When the reaction AlMe2(OiPr) → AlMe(OiPr)* + Me* (dissociative adsorption) on bare anatase TiO2(101) (1.16 nm² cell) is calculated with r2SCAN+rVV10, the saddle-point distance R(Al···O) of the bond formed in the reaction is 1.74 Å, the saddle-point distance R(C···Ti) of the bond formed in the reaction is 2.13 Å and the saddle-point distance R(Al···C) of the bond broken in the reaction is 3.01 Å.